Simulation summary

With HSE, we obtain for a complex of a gallium-for-aluminum substitution and an oxygen vacancy (Ga_Al–V_O) in theta-alumina (No. 12) (charge -1, spin 1/2, on the Al site with 4 O at a mean 1.77 Å and the O site with 3 Al at a mean 1.79 Å, about C1 symmetry, nucleus: O with 2 Al at 1.80 to 1.84 Å and 1 Ga at 1.91 Å, 4.36 Å from the atom with the most spin) a PAW-sphere p spin population of the atom of 0.028 electrons.

With HSE, we obtain for a palladium-for-tin substitution (Pd_Sn) in cassiterite (tin dioxide) (charge +1, spin 1/2, about C2v symmetry, nucleus: O with 1 Pd at 1.95 Å and 2 Sn at 2.27 Å, with the most spin) a PAW-sphere p spin population of the atom of 0.635 electrons.

Calculations on a complex of an indium-for-hafnium substitution and a nitrogen-for-oxygen substitution (In_Hf–N_O) in monoclinic hafnium oxide (charge +1, spin 1/2, on the O site with 3 Hf at a mean 2.08 Å, about C1 symmetry, nucleus: O with 1 N at 1.39 Å and 3 Hf at 2.24 to 2.29 Å, 1.39 Å from the atom with the most spin) with HSE yield a PAW-sphere p spin population of the atom of 0.081 electrons.

With HSE, we obtain for F on N's site next to Li on Ga's site in wurtzite GaN (P63mc) (charge +1, spin 1/2, about Cs symmetry, nucleus: N with 3 Ga at 1.94 to 1.95 Å and 1 Li at 2.37 Å, with the most spin) a PAW-sphere p spin population of the atom of 0.508 electrons.

Calculations on a complex of a carbon-for-oxygen substitution and a scandium-for-zirconium substitution (C_O–Sc_Zr) in m-zirconia (charge 0, spin 1/2, on the O site with 3 Zr at a mean 2.09 Å, about C1 symmetry, nucleus: O with 1 C at 1.41 Å, 1 Sc at 2.12 Å and 2 Zr at 2.14 to 2.76 Å, 1.41 Å from the atom with the most spin) with HSE (remark: this charge is never the stable one) yield a PAW-sphere p spin population of the atom of 0.060 electrons.

With HSE, we obtain for Ti on Mg's site next to a vacancy of Mg in MgO (Fm-3m) (charge +1, spin 1/2, about Cs symmetry, nucleus: O with 5 Mg at 2.01 to 2.05 Å, 3.05 Å from the atom with the most spin) (remark: HSE06, which gave the structure, may spread the hole too far) a PAW-sphere p spin population of the atom of 0.034 electrons.

With HSE, we obtain for a complex of a silver-for-zinc substitution and a lithium-for-zinc substitution (Ag_Zn–Li_Zn) in wurtzite zinc oxide (charge 0, spin 1, about Cs symmetry, nucleus: O with 3 Zn at 1.95 to 1.99 Å and 1 Ag at 2.12 Å, 2.12 Å from the atom with the most spin, mean of 2 alike) a PAW-sphere p spin population of the atom of 0.149 electrons.

With HSE, we obtain for a manganese-for-germanium substitution (Mn_Ge) in rutile germanium dioxide (No. 136) (charge -1, spin 2, about D2h symmetry, nucleus: O with 3 Ge at 1.84 to 1.90 Å, 4.4 Å from the atom with the most spin, mean of 2 alike) a PAW-sphere p spin population of the atom of 0.002 electrons.